With TASK, we obtain for Al₂Ba₂O₅ in P4/mmm, no. 123 (remark: doubtful) a directional harmonic mean hole mass ⟨1/m_h*⟩⁻¹ of 0.840 m_0. Calculations on B₇N₅P₂ in R3m, no. 160 (under biaxial strain of +0.75% in the (112̄0) plane) with PBEsol yield a volume of 7.4 Å³/atom.